We ran rigid-ion Morse (force field) on tetragonal Zn4GeSiO8 (I-4) (+1.5% [001] uniaxial strain) and found that its energy difference ΔE with respect to the unstrained lattice is 0.511 meV per atom and its axial stress under uniaxial loading (tensile positive) is 0.936 GPa. We ran Tersoff (force field) on orthorhombic tridymite (silica) (C2221) (+1% (001) biaxial strain) and found that its energy difference ΔE with respect to the unstrained lattice is 1.394 meV per atom and its mean in-plane stress (negative in compression) is 1.391 GPa. We ran PET-OMAD-S (machine-learned potential) on rutile-type tungsten dioxide (+1.2% (001) biaxial strain) and found that its energy difference ΔE with respect to the unstrained lattice is 5.582 meV per atom and its mean in-plane stress (negative in compression) is 6.969 GPa. When tetragonal GeSiO4 (I-4) (-3% [100] uniaxial strain) is calculated with PBE, the energy difference ΔE with respect to the unstrained lattice is 2.928 meV per atom and the axial stress under uniaxial loading (tensile positive) is -1.593 GPa. When tetragonal Ga4NPAs2 (I-4) (-1% (001) biaxial strain) is calculated with BLYP, the energy difference ΔE with respect to the unstrained lattice is 1.563 meV per atom and the mean in-plane stress (negative in compression) is -1.234 GPa. When rhombohedral In5Sb4As (R3m) (+1.5% [0001] uniaxial strain) is calculated with PET-OMat-S (machine-learned potential), the energy difference ΔE with respect to the unstrained lattice is 1.540 meV per atom and the axial stress under uniaxial loading (tensile positive) is 0.978 GPa. We ran PBE on tetragonal tantalum nitride (I41md) (-0.5% (110) biaxial strain) and found that its energy difference ΔE with respect to the unstrained lattice is 1.256 meV per atom and its mean in-plane stress (negative in compression) is -3.738 GPa. When Al4PAs3 (R3m) (+3% biaxial strain in the (0001) plane, other dimensions held) is calculated with GFN1-xTB (tight binding), the energy difference ΔE with respect to the unstrained lattice is 18.04 meV per atom and the mean in-plane stress (negative in compression) is 4.109 GPa. We ran PBE on rhombohedral SiC4 (R3m) (under biaxial strain of +2% in the (0001) plane, other dimensions fixed) and found that its energy difference ΔE with respect to the unstrained lattice is 13.09 meV per atom and its mean in-plane stress (negative in compression) is 13.45 GPa. We ran PW91 on trigonal PbSiC2 (P3m1) (-1.5% (10-10) biaxial strain) and found that its energy difference ΔE with respect to the unstrained lattice is 6.602 meV per atom and its mean in-plane stress (negative in compression) is -4.963 GPa. We ran PET-OMAD-S (machine-learned potential) on rhombohedral Ir3WO8 (R-3) (+2.4% (0001) biaxial strain) and found that its energy difference ΔE with respect to the unstrained lattice is 10.40 meV per atom and its mean in-plane stress (negative in compression) is 6.611 GPa. When tetragonal SrK4Se2F2 (P4/mmm) (-1.2% [001] uniaxial strain) is calculated with PBE+D3(BJ), the energy difference ΔE with respect to the unstrained lattice is 0.194 meV per atom and the axial stress under uniaxial loading (tensile positive) is -0.048 GPa. We ran PET-OMat-S (machine-learned potential) on tetragonal stannous fluoride (+1% (001) biaxial strain) and found that its energy difference ΔE with respect to the unstrained lattice is 0.303 meV per atom and its mean in-plane stress (negative in compression) is 0.245 GPa. When tetragonal lead hafnate (I4/m) (under biaxial strain of +3% in the (001) plane, other dimensions fixed) is calculated with MACE-MPA-0 (machine-learned potential), the energy difference ΔE with respect to the unstrained lattice is 7.296 meV per atom and the mean in-plane stress (negative in compression) is 1.917 GPa. When tetragonal Co8Mo3Ti (P-4m2) (under biaxial strain of +2% in the (001) plane, other dimensions fixed) is calculated with PBEsol (remark: doubtful), the energy difference ΔE with respect to the unstrained lattice is 15.67 meV per atom. We ran PET-MAD-S 1.6 (machine-learned potential) on orthorhombic GaCuSeTe (I212121) (+3% (001) biaxial strain) and found that its energy difference ΔE with respect to the unstrained lattice is 8.786 meV per atom and its mean in-plane stress (negative in compression) is 1.900 GPa. We ran r2SCAN on rhombohedral Nb5ZrN6 (R32) (+4.5% (10-10) biaxial strain) and found that its energy difference ΔE with respect to the unstrained lattice is 81.61 meV per atom and its mean in-plane stress (negative in compression) is 25.21 GPa. When Cd2ZnSeTe2 (Imm2) (+2% biaxial strain in the (100) plane) is calculated with Stillinger-Weber (force field), the energy difference ΔE with respect to the unstrained lattice is 6.270 meV per atom and the mean in-plane stress (negative in compression) is 1.653 GPa. We ran PBE on tetragonal Sc5N4P (I4/m) (under biaxial strain of +2.25% in the (001) plane, other dimensions fixed) (remark: doubtful) and found that its energy difference ΔE with respect to the unstrained lattice is 15.52 meV per atom. When orthorhombic Mg3SeTe2 (Imm2) (+1.5% (010) biaxial strain) is calculated with LDA, the energy difference ΔE with respect to the unstrained lattice is 2.500 meV per atom and the mean in-plane stress (negative in compression) is 0.993 GPa. When hexagonal BeNaSb (P63/mmc) (-2.4% (0001) biaxial strain) is calculated with SevenNet-0+D3(BJ) (machine-learned potential), the energy difference ΔE with respect to the unstrained lattice is 11.43 meV per atom and the mean in-plane stress (negative in compression) is -3.571 GPa. We ran PET-MAD-S 1.6 (machine-learned potential) on monoclinic PtTi3Si4 (P21/m) (-1.2% [100] uniaxial strain) and found that its energy difference ΔE with respect to the unstrained lattice is 0.578 meV per atom and its axial stress under uniaxial loading (tensile positive) is -0.963 GPa. We ran GFN1-xTB (tight binding) on trigonal MoSSe (P3m1) (-3% (0001) biaxial strain) (remark: doubtful: it relaxed to a cell whose proportions differ from the given one's by over 8%) and found that its energy difference ΔE with respect to the unstrained lattice is 19.01 meV per atom and its mean in-plane stress (negative in compression) is -5.588 GPa. We ran r2SCAN+D4 on Ga8P3NAs4 (R3m) (-0.75% biaxial strain in the (0001) plane) and found that its energy difference ΔE with respect to the unstrained lattice is 1.422 meV per atom and its mean in-plane stress (negative in compression) is -1.542 GPa. When KMgScN2 (P-4m2) (+2.4% uniaxial strain along [001]) is calculated with AM05, the energy difference ΔE with respect to the unstrained lattice is 2.406 meV per atom and the axial stress under uniaxial loading (tensile positive) is 1.644 GPa. We ran CHGNet 0.3.0 (machine-learned potential) on rhombohedral RuMnO3 (R3c) (under biaxial strain of +2% in the (0001) plane, other dimensions fixed) and found that its energy difference ΔE with respect to the unstrained lattice is 7.424 meV per atom and its mean in-plane stress (negative in compression) is 5.645 GPa. We ran GFN1-xTB (tight binding) on monoclinic Si2GeSn (Cm) (+5.4% [010]/[100] shear strain) (remark: doubtful: the cells may differ in a second way, such as a distortion that only some of them made, so their differences needn't come from the stated change) and found that its energy difference ΔE with respect to the unstrained lattice is 4.561 meV per atom and its shear stress is 1.237 GPa. When TlBiS2 (R-3m) (+1.5% biaxial strain in the (0001) plane, other dimensions held) is calculated with PBE, the energy difference ΔE with respect to the unstrained lattice is 3.640 meV per atom and the mean in-plane stress (negative in compression) is 1.411 GPa. We ran GFN1-xTB (tight binding) on rhombohedral VTi4CN4 (R3m) (-0.75% (0001) biaxial strain) and found that its energy difference ΔE with respect to the unstrained lattice is 1.196 meV per atom and its mean in-plane stress (negative in compression) is -3.549 GPa. We ran SevenNet-l3i5 (machine-learned potential) on a free-standing 2D crystal of SnGeBi4Te8 (in-plane ε_xx = ε_yy = +2.4%) and found that its energy difference ΔE with respect to the unstrained lattice is 5.958 meV per atom and its mean in-plane 2D stress (positive = tensile) is 1.586 N/m. We ran MACE-MPA-0 (machine-learned potential) on rhombohedral Ge5SiN8 (R-3m) (-1% (10-10) biaxial strain) and found that its energy difference ΔE with respect to the unstrained lattice is 3.106 meV per atom and its mean in-plane stress (negative in compression) is -5.139 GPa. When CdZnSSe (R3m) (+0.5% biaxial strain in the (0001) plane) is calculated with Stillinger-Weber (force field), the energy difference ΔE with respect to the unstrained lattice is 0.521 meV per atom and the mean in-plane stress (negative in compression) is 0.695 GPa.